With r2SCAN+rVV10, we obtain for CsRb2YBr6 (space group P21/c) an absolute value of the nuclear quadrupole coupling constant of rubidium of 8.77 MHz, a highest zero-field quadrupole resonance frequency of the Rb nuclei of 4.58 MHz, a V_zz(Y) of 1.34 ×10²¹ V/m² and an EFG asymmetry (Y) of 0.73.

With r2SCAN, we obtain for Sr2PdZnGa2 (space group Ibam) an absolute value of the nuclear quadrupole coupling constant of palladium of 51.9 MHz, a highest zero-field quadrupole resonance frequency of the Pd nuclei of 14.5 MHz, a V_zz(Zn) of -0.88 ×10²¹ V/m², an EFG asymmetry (Zn) of 0.36, an absolute value of the nuclear quadrupole coupling constant of zinc of 2.60 MHz and a highest zero-field quadrupole resonance frequency of the Zn nuclei of 0.763 MHz.

With r2SCAN, we obtain for Cs2SrP4O12 (space group I-4) an absolute value of the nuclear quadrupole coupling constant of strontium of 18.3 MHz, a highest zero-field quadrupole resonance frequency of the Sr nuclei of 3.05 MHz, a V_zz(P) of -8.34 ×10²¹ V/m² and an EFG asymmetry (P) of 0.57.

With r2SCAN+rVV10, we obtain for MnVS4 (space group P2/m) an absolute value of the nuclear quadrupole coupling constant of vanadium of 5.45 MHz and a highest zero-field quadrupole resonance frequency of the V nuclei of 1.15 MHz.

Calculations on BaSc2O(BO3)2 (space group R32) with r2SCAN yield an absolute value of the nuclear quadrupole coupling constant of scandium of 28.3 MHz, a highest zero-field quadrupole resonance frequency of the Sc nuclei of 6.06 MHz, a V_zz(B) of 2.68 ×10²¹ V/m², an EFG asymmetry (B) of 0.00, an absolute value of the nuclear quadrupole coupling constant of boron of 2.63 MHz and a highest zero-field quadrupole resonance frequency of the B nuclei of 1.32 MHz.

Calculations on LaScCu2Ga2 (space group P-3m1) with r2SCAN yield an absolute value of the nuclear quadrupole coupling constant of scandium of 5.50 MHz, a highest zero-field quadrupole resonance frequency of the Sc nuclei of 1.18 MHz, a V_zz(Cu) of 3.70 ×10²¹ V/m², an EFG asymmetry (Cu) of 0.00, an absolute value of the nuclear quadrupole coupling constant of copper of 19.7 MHz and a highest zero-field quadrupole resonance frequency of the Cu nuclei of 9.85 MHz.

Calculations on LaCuO3 (space group P21/c) with r2SCAN yield an absolute value of the nuclear quadrupole coupling constant of copper of 79.0 MHz and a highest zero-field quadrupole resonance frequency of the Cu nuclei of 39.5 MHz.

With r2SCAN, we obtain for MoFe14Ga (space group Cmmm) an absolute value of the nuclear quadrupole coupling constant of gallium of 8.13 MHz and a highest zero-field quadrupole resonance frequency of the Ga nuclei of 4.49 MHz.

With r2SCAN, we obtain for ordered Rb0.5Li0.5BH4 (space group Cmc21) an absolute value of the nuclear quadrupole coupling constant of lithium of 0.043 MHz and a highest zero-field quadrupole resonance frequency of the Li nuclei of 0.025 MHz.

Calculations on ScCrAl5 (space group P4/mmm) with r2SCAN yield an absolute value of the nuclear quadrupole coupling constant of chromium of 0.161 MHz and a highest zero-field quadrupole resonance frequency of the Cr nuclei of 0.080 MHz.

With r2SCAN, we obtain for SrCa2SnO (space group P4/mmm) an absolute value of the nuclear quadrupole coupling constant of calcium of 3.13 MHz, a highest zero-field quadrupole resonance frequency of the Ca nuclei of 0.672 MHz, a V_zz(Sn) of 6.12 ×10²¹ V/m², an EFG asymmetry (Sn) of 0.00, a V_zz(O) of -1.91 ×10²¹ V/m² and an EFG asymmetry (O) of 0.00.

With r2SCAN, we obtain for NaNbS6 (space group Cc) an absolute value of the nuclear quadrupole coupling constant of niobium of 26.4 MHz and a highest zero-field quadrupole resonance frequency of the Nb nuclei of 4.19 MHz.